Calculated properties

MoF4 (space group P1) by r2SCAN+U+rVV10 => elastic stiffness C45 -0.3 GPa, elastic stiffness C46 0.7 GPa, elastic stiffness C56 0.1 GPa
WTaSc2C4 (space group P2/m) by r2SCAN meta-GGA => elastic stiffness C46 20.8 GPa